{"formula": "Nb5Si2N8", "sg": "P-6m2", "xc": "r2SCAN", "E_form [eV/atom]": -1.24}
{"formula": "Tl2ScGaSe4", "sg": "P2/m, #10", "xc": "r2SCAN", "G [GPa]": 18, "Young modulus [GPa]": 47}
{"formula": "Ga3Al5O12", "sg": "C2/m", "xc": "r2SCAN", "atomic volume [Å³/atom]": 9.6}
{"formula": "CdBeSiS4", "sg": "I-4, #82", "xc": "r2SCAN+rVV10", "E_form [eV/atom]": -0.89}